Computed values

crystal; symmetry; theory; result
Cu4Mg8Al3SiSe16; P1; r2SCANh; "computed band gap with SOC 1.49 eV; crystal density 3.94 g/cm3; ΔE vs. competing phases 65 meV per atom"
Mg7PtMo16O56; P1; HSE06; "computed band gap with SOC 2.95 eV; crystal density 3.56 g/cm3; ΔE vs. competing phases 19 meV per atom"
AuIn17Sb6S36; Pm; HSEsol; "computed band gap with SOC 1.71 eV; crystal density 4.84 g/cm3; ΔE vs. competing phases 45 meV per atom"
LiLa4Cu3O4Se4; P-42m; HSE06; computed band gap with SOC 2.85 eV
Zn26SnTe27; Cm; HSE06; computed band gap with SOC 2.01 eV
CuMg31V15WO72; P3; HSE06; computed band gap with SOC 2.03 eV
Zn16PbSn8Si7P32; P-4; r2SCANh; "computed band gap with SOC 1.98 eV; crystal density 4.20 g/cm3; ΔE vs. competing phases 22 meV per atom"
CaMg15Ge16AsN31; P1; r2SCANh; "computed band gap with SOC 3.12 eV; crystal density 4.48 g/cm3; ΔE vs. competing phases 61 meV per atom"
Gd7TiTa8O32; C2; HSE06; computed band gap with SOC 3.03 eV
In8Ga3AlAs12; I-4; HSEsol; "computed band gap with SOC 0.68 eV; crystal density 5.52 g/cm3; ΔE vs. competing phases 9 meV per atom"
Ag5Hg2In5(SO4)12; P2; HSE06; "computed band gap with SOC 3.14 eV; crystal density 4.24 g/cm3; ΔE vs. competing phases 7 meV per atom"
Al15Ti8IrO40; Pm; HSE06; "computed band gap with SOC 2.66 eV; crystal density 4.11 g/cm3; ΔE vs. competing phases 39 meV per atom"
MoTe5O18; P-3; HSE06; computed band gap with SOC 3.17 eV
ordered Cu2W0.25Mo0.75Te4; P-4m2; HSE06; computed band gap with SOC 0.76 eV
La2Bi4Sn6O21; I-42d; HSE06; computed band gap with SOC 3.63 eV
LiMg23MnMo7N32; Cm; r2SCANh; "computed band gap with SOC 2.26 eV; crystal density 3.59 g/cm3; ΔE vs. competing phases 49 meV per atom"